Cu (space group Fm-3m), adsorbed atomic Br on the (111) surface, unreconstructed, with the A step (close-packed, with a square microfacet), on the vicinal (557) surface with terraces 12.4 Å wide, one Br per 7.6 Å of step, with Br in the terrace's middle, in an hcp hollow, bonded to 3 Cu of the terrace; DFT-PBEsol; Δz above the unrelaxed top layer of the terrace 1.99 angstrom; minimum Br-Cu distance 2.48 angstrom
cubic aluminum (space group Fm3̄m, No. 225), Ag impurity on the (111) surface, silver adatom in a threefold fcc hollow of the terrace, coverage of one atom per 8.5 Å of step, on unreconstructed vicinal (332) with terraces of width 13.1 Å and close-packed B steps exposing triangular microfacets; DFT-PBEsol; Δz above the unrelaxed top layer of the terrace 1.89 angstrom; minimum Ag-Al distance 2.55 angstrom